Simulation summary

ordered Cd₀.₅Zn₀.₅S (space group P3m1) / LDA / computed energy band gap 1.2 eV
LiCO₂ (space group P2₁/c) / PBEsol / reciprocal of the direction-averaged inverse hole effective mass 1.756 m0
Pb₂SnHg₂S₅ (space group R3m) / LDA / volume 23 A^3/atom
graphite (C) (space group P6₃/mmc) / r2SCAN+rVV10 (remark: without LO-TO splitting) / top zone-centre optical mode 1549 1/cm [experimental value: highest zone-centre phonon = 1588 cm⁻¹ (graphite, E2u intralayer mode, IR active, infrared reflectance)]
Sn₃ZnO₄, isolated sheet, strained +1.5% along both in-plane axes / PET-MAD-S 1.6 (machine-learned potential) / E_strain 4.769 meV atom⁻¹ / average in-plane stress (tensile positive) 1.353 N/m
FeTeSe (space group Pmn2₁) / PBEsol / formation energy from the elements -0.3 eV atom⁻¹
TlGaAlP₃ (space group Imm2) / PET-MAD-S 1.6 (machine-learned potential) / volume 23 A^3/atom
MgBrI (space group P3m1), uniaxial strain ε = +1.6% along [112̄0] / PBE+D3(BJ) / computed energy band gap 3.2 eV
RuNbO₄ (space group Cmmm) / PBE / electronic DOS in a window of about ±0.2 eV centered on the Fermi energy 0.673 states/eV per atom / spin polarisation in the vicinity of the Fermi level -20.13 % / largest atomic spin magnetic moment 0.265 Bohr magnetons
GaAlAs2 (space group Cm), Cm order / PET-MAD-S 1.6+D3(BJ) (machine-learned potential) / energy difference ΔE with respect to the P1 ordered configuration -1.148 meV atom⁻¹
GeSi₂ (space group C2/m), -3% (001) biaxial strain / PBEsol / maximum first-shell Ge–neighbour separation r_max 2.414 Å / lattice strain Δd/d_0 of the (001) planes 2.037 %
CaCo2Ga3Al6 (space group P6/mmm) / PBE / volume 17 A^3/atom
GeSSe (space group P-3m1) / LDA / lowest Γ-point phonon frequency excluding acoustic modes (imaginary reported as negative) 28.20 1/cm
ordered Ga₀.₅In₀.₅P₀.₅Sb₀.₅ (space group Pmm2), +2% (001) biaxial strain / WC / volume 28 A^3/atom
kochkarite (PbBi₄Te₇), -1.5% (0001) biaxial strain / PET-OMAD-S+D3(BJ) (machine-learned potential) / volume 31 A^3/atom
InPS3 (space group Immm) / PBE (remark: doubtful) / volume 26 A^3/atom
NiGe (space group P6₃/mmc) / r²SCAN (remark: doubtful: it includes the strain energy of another functional's geometry) / formation energy from the elements -0.2 eV atom⁻¹
In₄NPAs₂ (space group R3m) / PET-MAD-S 1.6 (machine-learned potential) / polycrystalline shear modulus in the Voigt-Reuss-Hill approximation 28.11 GPa / VRH Young's modulus 74.09 GPa / elastic stiffness coefficient c11 105.6 GPa / elastic stiffness coefficient c12 48.09 GPa / elastic stiffness coefficient c13 41.36 GPa / elastic stiffness coefficient c33 139.3 GPa
Ge3S2Te3Se, sheet / PBEsol / average nearest-neighbour interatomic distance 2.539 Å / thickness d from the bottommost to the topmost atom 3.524 Å / lattice parameter a 6.246 Å / cell parameter along the b axis 10.76 Å / avg. NN distance at the Ge site (6 neighbors) 2.629 Å
zincite (ZnO) / HSE06@PBE / computed energy band gap 2.6 eV [experimental value: band gap = 3.44 eV (0 K)]
HfGe₂SiO₈ (space group Cmmm) / r²SCAN / volume 10 A^3/atom
CeIr₅ (space group P6/mmm) / PBEsol / computed energy band gap 0.0 eV [experimental value: band gap = 0 eV (a metal, no gap)]
Nb3VSe4Te4 (space group P3m1) / PBE+D3(BJ) (remark: doubtful) / electronic DOS in a window of about ±0.4 eV centered on the Fermi energy 0.713 states/eV per atom / spin polarisation in the vicinity of the Fermi level -3.58 %
IrMoO₅ (space group Amm2) / r²SCAN / electronic DOS in a window of about ±0.2 eV centered on the Fermi energy 0.248 states/eV per atom